## Sn$_2$Ga$_2$Mg$_5$ [#64], 119Sn Mössbauer effect
r2SCAN results
Sn isomer shift relative to CaSnO$_3$ or SnO$_2$: 2.42 mm/s
quadrupolar splitting for Sn: 1.43 mm/s
electric field gradient V$_{zz}$ at Sn: -16.9 ×10²¹ V/m²
asymmetry parameter of the electric field gradient at Sn: 0.38

## SnAgHo [#186], 119Sn Mössbauer effect
r2SCAN results
Sn isomer shift relative to CaSnO$_3$ or SnO$_2$: 1.68 mm/s
quadrupolar splitting for Sn: -0.48 mm/s
electric field gradient V$_{zz}$ at Sn: 5.85 ×10²¹ V/m²
asymmetry parameter of the electric field gradient at Sn: 0.00

## SnRhCuS$_4$ [#74], 119Sn Mössbauer effect
r2SCAN results
Sn isomer shift relative to CaSnO$_3$ or SnO$_2$: 1.45 mm/s
quadrupolar splitting for Sn: 0.42 mm/s
electric field gradient V$_{zz}$ at Sn: -4.94 ×10²¹ V/m²
asymmetry parameter of the electric field gradient at Sn: 0.44

## SnZn$_2$BaGe [#107], 119Sn Mössbauer effect
r2SCAN results
Sn isomer shift relative to CaSnO$_3$ or SnO$_2$: 1.86 mm/s
quadrupolar splitting for Sn: -0.91 mm/s
electric field gradient V$_{zz}$ at Sn: 11.0 ×10²¹ V/m²
asymmetry parameter of the electric field gradient at Sn: 0.00

## BaNiSn2Ge [I4mm], 119Sn Mössbauer spectrum
r2SCAN results
Sn isomer shift relative to CaSnO$_3$ or SnO$_2$: 2.20 mm/s
quadrupolar splitting for Sn: -1.69 mm/s
electric field gradient V$_{zz}$ at Sn: 20.3 ×10²¹ V/m²
asymmetry parameter of the electric field gradient at Sn: 0.02

## ordered ZnSnSb$_{0.5}$As$_{1.5}$ [#5], 119Sn Mössbauer effect
r2SCAN+rVV10 results
Sn isomer shift relative to CaSnO$_3$ or SnO$_2$: 1.85 mm/s
quadrupolar splitting for Sn: 0.21 mm/s
electric field gradient V$_{zz}$ at Sn: -2.50 ×10²¹ V/m²
asymmetry parameter of the electric field gradient at Sn: 0.29

## CaMg4Sn2 [P42/mnm], 119Sn Mössbauer spectrum
r2SCAN results
Sn isomer shift relative to CaSnO$_3$ or SnO$_2$: 1.90 mm/s
quadrupolar splitting for Sn: -0.63 mm/s
electric field gradient V$_{zz}$ at Sn: 7.23 ×10²¹ V/m²
asymmetry parameter of the electric field gradient at Sn: 0.53

## Li$_2$NiSnP$_2$O$_8$ [#11], 119Sn Mössbauer effect
r2SCAN results
Sn isomer shift relative to CaSnO$_3$ or SnO$_2$: 3.94 mm/s
quadrupolar splitting for Sn: -0.36 mm/s
electric field gradient V$_{zz}$ at Sn: 3.95 ×10²¹ V/m²
asymmetry parameter of the electric field gradient at Sn: 0.77

## Sn$_2$Ir$_2$RhMgY$_3$ [#38], 119Sn Mössbauer effect
r2SCAN results
Sn isomer shift relative to CaSnO$_3$ or SnO$_2$: 1.66 mm/s
quadrupolar splitting for Sn: -0.34 mm/s
electric field gradient V$_{zz}$ at Sn: 4.06 ×10²¹ V/m²
asymmetry parameter of the electric field gradient at Sn: 0.08

## Sn$_2$Rh$_3$Mg$_2$ [#166], 119Sn Mössbauer effect
r2SCAN results
Sn isomer shift relative to CaSnO$_3$ or SnO$_2$: 1.51 mm/s
quadrupolar splitting for Sn: -1.19 mm/s
electric field gradient V$_{zz}$ at Sn: 14.4 ×10²¹ V/m²
asymmetry parameter of the electric field gradient at Sn: 0.00

## La2Mg3Sn2 [C2/m], 119Sn Mössbauer spectrum
r2SCAN results
Sn isomer shift relative to CaSnO$_3$ or SnO$_2$: 1.87 mm/s
quadrupolar splitting for Sn: -0.80 mm/s
electric field gradient V$_{zz}$ at Sn: 8.55 ×10²¹ V/m²
asymmetry parameter of the electric field gradient at Sn: 0.92

## Nb2RuPtSn2 [I-42d], 119Sn Mössbauer spectrum
r2SCAN results
Sn isomer shift relative to CaSnO$_3$ or SnO$_2$: 1.44 mm/s
quadrupolar splitting for Sn: 0.46 mm/s
electric field gradient V$_{zz}$ at Sn: -5.07 ×10²¹ V/m²
asymmetry parameter of the electric field gradient at Sn: 0.80

## Sr2Au3Zn4Sn [P-4m2], 119Sn Mössbauer spectrum
r2SCAN results
Sn isomer shift relative to CaSnO$_3$ or SnO$_2$: 2.01 mm/s
quadrupolar splitting for Sn: 1.30 mm/s
electric field gradient V$_{zz}$ at Sn: -15.7 ×10²¹ V/m²
asymmetry parameter of the electric field gradient at Sn: 0.00

## Y2Pt4SnSi3 [P-4m2], 119Sn Mössbauer spectrum
r2SCAN results
Sn isomer shift relative to CaSnO$_3$ or SnO$_2$: 1.43 mm/s
quadrupolar splitting for Sn: 0.94 mm/s
electric field gradient V$_{zz}$ at Sn: -11.4 ×10²¹ V/m²
asymmetry parameter of the electric field gradient at Sn: 0.00

## YRh2Sn [P63/mmc], 119Sn Mössbauer spectrum
r2SCAN results
Sn isomer shift relative to CaSnO$_3$ or SnO$_2$: 1.61 mm/s
quadrupolar splitting for Sn: -1.20 mm/s
electric field gradient V$_{zz}$ at Sn: 14.5 ×10²¹ V/m²
asymmetry parameter of the electric field gradient at Sn: 0.00

## SnY$_3$Te$_2$ [#15], 119Sn Mössbauer effect
r2SCAN+rVV10 results
Sn isomer shift relative to CaSnO$_3$ or SnO$_2$: 1.84 mm/s
quadrupolar splitting for Sn: 0.15 mm/s
electric field gradient V$_{zz}$ at Sn: -1.86 ×10²¹ V/m²
asymmetry parameter of the electric field gradient at Sn: 0.17